First-principles data

When an antiparallel bilayer of GaSe-type GaTe midway between AbbA BaaB and AbbA CbbC stacking (anion positions in capital letters, lowest atomic plane first) is calculated with r²SCAN+rVV10 (remark: not checked against measurements), the energy relative to AbbA BaaB stacking is 18.23 meV per unit cell and the interlayer spacing between the facing atomic planes is 3.694 Å.
When an antiparallel bilayer of GaSe-type InS with its upper layer shifted 1/6 of the cell's long diagonal from AbbA AccA stacking (sites lettered from the bottom, anions in capitals, AbbA BaaB is at 1/3) is calculated with r²SCAN+rVV10 (remark: not checked against measurements), the energy relative to AbbA BaaB stacking is 54.99 meV per unit cell and the interlayer spacing between the facing atomic planes is 3.435 Å.
We ran r²SCAN+rVV10 on a bilayer of GaSe-type GaInTe2 (Te-Ga-In-Te from the bottom) midway between AbbA BaaB and AbbA CbbC stacking (sites lettered from the bottom, anions in capitals) (remark: not checked against measurements) and found that its energy relative to AbbA BaaB stacking is 19.97 meV per unit cell, its interlayer spacing between the facing atomic planes is 3.620 Å and its electrostatic potential step (vacuum above minus below) is -233.6 mV.
We ran HSE06-D3(BJ) on r²SCAN+rVV10 geometries on a bilayer of GaSe-type Ga2SSe (S-Ga-Ga-Se from the bottom) on GaSe in AbbA AccA stacking (stacking written from the bottom layer up, anion sites capitalized, lattice mismatch fully accommodated by strain) (remark: not checked against measurements; sensitive to the layer spacing, which this method didn't relax) and found that its energy relative to AbbA BaaB stacking is 97.68 meV per unit cell.